First-principles data

Calculations on Ni at the Σ17 (410)[001] symmetric tilt grain boundary in fcc Cu (one solute atom per 0.79 nm²) with RPBE (remark: the same calculation in r2SCAN missed its lab check) yield an E_seg at the most favorable segregation site, relative to a substitutional site in bulk Cu (negative if bound) of 0.00 eV.